Calculated properties

| crystal | space group | case | functional | result |
|---|---|---|---|---|
| CoAuPb4 | I422 | (100) surface, 10.3 Å film | DFT (LDA) | average distance from each atom to its closest neighbor 2.728 Å; film thickness (nucleus to nucleus) 9.069 Å; minimum nearest-neighbour distance 2.603 Å |
| alpha-PtO₂ | P-3m1 | two-dimensional crystal, 2L | PBE+D3(BJ) | average distance from each atom to its closest neighbor 2.042 Å; thickness d from the bottommost to the topmost atom 6.114 Å; average interlayer distance d 4.221 Å |
| TiO₂(11-20) | P6₂22 | 9.5 Å thick film | DFT-r2SCAN | average distance from each atom to its closest neighbor 1.817 Å; film thickness (nucleus to nucleus) 6.789 Å; minimum nearest-neighbour distance 1.797 Å |
| NaYBi(100) | I4/mmm | 6.7 Å thick film | DFT-PBE | average distance from each atom to its closest neighbor 3.203 Å; film thickness (nucleus to nucleus) 6.051 Å; minimum nearest-neighbour distance 3.008 Å |